Computed values

DFT-PBEsol run on La5AgIn4 in P4/mmm, No. 123, (110) face, 10.4 Å film finished: E_vac − EF = 2.88 eV
rVV10 run on SnHfNb2S8 in P2/m, neutral S vacancy (next to 1 Hf and 2 Nb), 24-atom cell finished: density of electronic states g(E) within roughly 0.4 eV on either side of the Fermi level = 0.400 states/eV per atom
DFT-PBEsol run on Ca5Sn2Sb in I4/mcm, No. 140, neutral oxygen interstitial, 32-atom cell finished: density of electronic states g(E) within roughly 0.4 eV on either side of the Fermi level = 0.314 states/eV per atom
HSE12s+SOC run on CaMgAuIn in C2/m, (110) surface, 12.4 Å film (remark: doubtful: it includes the strain energy of another functional's geometry) finished: surface energy = 0.96 J/m^2
DD-PBE0 run on Ca2HfO4 in Pbam, No. 55, substitutional zirconium impurity at the hafnium site, 1 in 4 finished: calculated largest Eg near the Fermi energy = 6.382 eV, calculated electronic gap between occupied and empty levels = 6.382 eV
MACE-MPA-0 (machine-learned potential) run on hexagonal close-packed Ba, (10-10) face, 15.0 Å film finished: surface energy = 0.26 J/m^2
DFT-HSE06 run on Sr2CdAsSb in Cmc21 finished: calculated largest Eg near the Fermi energy = 0.947 eV, calculated electronic gap between occupied and empty levels = 0.947 eV
WC run on AuGa5Te8 in C2, I substituting for Te (site 2 of 4), 1 in 16 finished: calculated electronic gap between occupied and empty levels = 0.000 eV